{"compound": "TiGaO3", "space_group": "R3c", "method": "LAK", "remark": "doubtful: it includes the strain energy of another functional's geometry", "formation energy [eV per atom]": -2.58}
{"compound": "VNiGe", "space_group": "Pnma", "system": "(001) slab, film 3.5 angstroms in thickness", "method": "OFR2", "work function [eV]": 4.31}
{"compound": "Ti2ZnN", "space_group": "P63/mmc", "system": "(10-10) surface, 10.3 Å film", "method": "DFT-r2SCAN", "mean distance to the nearest neighbour [Å]": 2.186, "distance between the film's outermost nuclei [Å]": 8.836, "shortest distance between two atoms [Å]": 2.026}
{"compound": "Ba3Sr", "space_group": "C2/m", "method": "DFT-r2SCAN", "lattice constant a [Å]": 9.025, "lattice constant b [Å]": 9.023, "lattice constant c [Å]": 13.50, "density [g/cm³]": 3.202, "mean distance to the nearest neighbour [Å]": 4.496, "β of the conventional cell [°]": 109.5}
{"compound": "CeY2Cd9", "space_group": "Immm", "method": "DFT-r2SCAN", "net magnetic moment [μB per atom]": 0.09}
{"compound": "Mg2YSc3Pd6", "space_group": "I4mm", "method": "DFT-r2SCAN", "formation energy [eV per atom]": -0.85}
{"compound": "Ti3TaMo8", "space_group": "Immm", "system": "(001) slab, film 14.3 angstroms in thickness", "method": "PET-OMat-S (machine-learned potential)", "surface energy [J/m²]": 3.49}
{"compound": "CaIrGa3", "space_group": "I4mm", "system": "Ca_Ga^0 center (8-fold site), supercell size: 25 atoms, reference: pure elements", "method": "OFR2", "remark": "doubtful: it includes the strain energy of another functional's geometry", "formation energy [eV]": 0.80}
{"compound": "D022 TiAl3", "space_group": "I4/mmm", "system": "Zr substituting for Al (site 1 of 2), 1 in 27", "method": "OFR2", "density of states within about 0.4 eV of the Fermi level [states/eV per atom]": 0.476}
{"compound": "Cs2TlSb", "space_group": "P21/m", "system": "(010) surface, 7.1 Å film", "method": "DFT-HSE06", "calculated band gap [eV]": 0.75}
{"compound": "MgBe5NiO8", "space_group": "Immm", "method": "DFT-r2SCAN", "remark": "doubtful: the cell and its end members may not have kept one structure", "energy of mixing from Mg6NiO8 and Be6NiO8 in the Fm-3m structure [meV/atom]": 51.91}
{"compound": "RaPo3", "space_group": "P4/mbm", "system": "(100) slab, film 4.1 angstroms in thickness", "method": "DFT-PBEsol", "calculated band gap [eV]": 0.38}
{"compound": "Ag2TeSe4", "space_group": "Pbam", "system": "Nb substituting for Te, 1 in 4", "method": "r²SCAN+rVV10", "density of states within about 0.4 eV of the Fermi level [states/eV per atom]": 0.458}
{"compound": "CsCNSe", "space_group": "Pnma", "method": "DFT-PBEsol", "formation energy [eV per atom]": -0.34}
{"compound": "BeS (beryllium monosulfide)", "space_group": "P-3m1", "method": "DFT (LDA)", "hole mass (harmonic mean over directions) [m_e]": 0.729}
{"compound": "Mn23C6", "space_group": "Fm-3m", "method": "GAM", "remark": "doubtful: it includes the strain energy of another functional's geometry", "formation energy [eV per atom]": 0.31}